DFT results

formula	case	functional	remark	result
dimerized Si(100) slab (2×1 reconstruction, one terminal H per dimer atom)	band of the Si-H stretch of SiH bonded to three Si (4 modes per cell) at the reacting site after the step Si-H* + Ru(EtCp)(dmpd) → Si-Ru(EtCp)* + Hdmpd (dmpd = 2,4-dimethylpentadienyl), cell area 1.2 nm²	PBEsol	not checked against measurements; the product may have lower forms; rough, from few k-points	infrared band strength per cell, summed over the two in-plane axes 110 km/mol
amorphous InGaZnO$_4$ with 6.9 OH/nm²	band of the Ga-O stretch of O bonded to Ga and W (mixed with the W-O stretch of O bonded to Ga and W; one mode per cell) at the reacting site after the step O-H* + O-WF5* → (O)2WF4* + HF (earlier: WF6 binds at O-H and loses F as HF), cell area 1.2 nm²	PBEsol	not checked against measurements; one small patch, and a learned potential made the glass; the product may have lower forms; rough, from few k-points	infrared band strength per cell, summed over the two in-plane axes 75 km/mol
β-Si$_3$N$_4$(0001) with 6.0 NH$_2$/nm² and 6.0 NH/nm²	band of the bend of NH bonded to two Si (the higher in wavenumber of 2 such; 3 modes per cell) at the reacting site after the step N-H* + SiHCl3 → N-SiHCl2* + HCl, cell area 1.5 nm²	r²SCAN+rVV10	not checked against measurements; the product may have lower forms	IR band intensity per simulation cell (electric field along the surface normal) 160 km/mol
Q³ α-cristobalite SiO$_2$(101) surface (4.9 SiOH nm⁻²)	band of the symmetric C-H stretch of CH3 bonded to Al (3 modes per cell) at the reacting site after the step O-SiMe3* + [AlMe2(OiPr)]2 → O-Al2Me3(OiPr)2* + SiMe4 (earlier: SiMe3(NMe2) binds at O-H and loses NMe2 as HNMe2), cell area 1.6 nm²	PBEsol	not checked against measurements; the product may have lower forms; rough, from few k-points	infrared band strength per cell, summed over the two in-plane axes 34 km/mol
NH$_2$/H-terminated GaN(10$\bar{1}$0) (one NH$_2$ on each surface Ga, one H on each surface N)	band of the wag of NH2 bonded to Ga (one mode per cell) at the reacting site after the step N-H* + SiMe3(NMe2) → N-SiMe3* + HNMe2, cell area 1.0 nm²	PBEsol	not checked against measurements; another conformer than in r2SCAN+rVV10; the product may have lower forms; rough, from few k-points	infrared band strength per cell, summed over the two in-plane axes 130 km/mol
(OH + H)/Ge(100)-(2×1) with one pair on every dimer and all pairs oriented alike along the row	band of the C-C stretch of CH3 bonded to C (mixed with the N-C stretch of CH3 bonded to N; the highest in wavenumber of 3 such; one mode per cell) at the reacting site after the step O-H* + Hf(NEtMe)4 → O-Hf(NEtMe)3* + HNEtMe, cell area 1.3 nm²	PBEsol	not checked against measurements; the product may have lower forms; rough, from few k-points	infrared band strength per cell, summed over the two in-plane axes 40 km/mol
Ru(0001) with no preadsorbed species	band of the Mo-Cl stretch of Cl bonded to Mo and Ru (one mode per cell) at the reacting site before the step MoCl3* → MoCl2* + Cl* (earlier: MoCl5 dissociates at its bond to Cl, then the fragment gives Cl to the face), cell area 1.0 nm²	r²SCAN+rVV10	not checked against measurements; other bonds also changed, which the equation doesn't show	IR band intensity per simulation cell (electric field along the surface normal) 2.4 km/mol
hydroxyl-terminated monoclinic HfO$_2$($\bar{1}$11) with 2.3 terminal and 2.3 bridged OH per nm²	band of the Hf-O stretch of O bonded to Hf and Ta (mixed with the antisymmetric Hf-O stretch of O bonded to three Hf and Ta; one mode per cell) at the reacting site after the step O-H* + TaCl5 → O-TaCl4* + HCl, cell area 1.3 nm²	PBEsol	not checked against measurements; the product may have lower forms	IR band intensity per simulation cell (electric field along the surface normal) 0.5 km/mol